Computed values

Formula & Symmetry & Theory & Static dielectric constant \\
\hline
Hf2ZrS6 & #8 & r2SCAN & 31.9 \\